Q: What does HSE give for Pb8Sn2S8TeSe (space group Amm2) (remark: doubtful: the cell and its end members may not have kept one structure)?
A: The ΔH_mix relative to Pb4SnS4Se (I4mm) and Pb4SnS4Te (I4mm) is 5.658 meV per atom.